YCuAu [Cmcm] | r²SCAN | Cu–Cu nearest-neighbor distance: 2.36 Å | minimum copper–gold bond distance d_min: 2.66 Å | minimum yttrium–copper bond distance d_min: 2.94 Å